Simulation summary

LaBiS3 in P21/m, no. 11, temperature: 300 / Boltzmann equation in r2SCAN / mean lattice thermal conductivity at 300 K by the Boltzmann equation in r2SCAN 1.53 W/(m K) / lattice thermal conductivity in its worst direction at 300 K by the Boltzmann equation in r2SCAN 1.11 W/(m K) / ratio of the best direction's lattice thermal conductivity to the worst's at 300 K by the Boltzmann equation in r2SCAN 2.08